| crystal | system | functional | remark | As 3d5/2 binding energy shift relative to the substrate peak [eV] |
|---|---|---|---|---|
| clean GaAs(110) | surface As atom (bonded to 2 Ga, and to O of the adsorbate; 0.2 Å above the adsorbate-free surface's top heavy atom) beside adsorbed atomic O, coverage 0.74 per nm² | PBEsol ΔSCF on r2SCAN+rVV10 geometries | its lab check passed, but had no case like this; a bond of the surface opens | 0.51 |